Computed values

CsLuC<sub>2</sub>O<sub>6</sub> in I-4m2, #119; HSE06; computed energy band gap 6.9 eV
RbAsS2 in C2/c; HSE06; computed energy band gap 2.7 eV